Computed values

When a near-interface O vacancy with incorporated NH in model 2 of the a-SiO2/a-InGaZnO4 stack (6.6 Å into the a-InGaZnO4 from interface 1) is calculated with r2SCAN (remark: one site in one model; a nearby site is lower; a lower state of another sort isn't counted; a lower structure may be missing; the passivant doesn't stay bonded at the defect; not checked against measurements), the passivation reaction energy (negative if exothermic) exchanging atoms with N2 molecules and H2 molecules (Fermi level at mid-gap of amorphous InGaZnO4) is -1.03 eV and the passivation reaction energy (negative if exothermic) from NH3, releasing H2 (Fermi level at mid-gap of amorphous InGaZnO4) is -0.04 eV.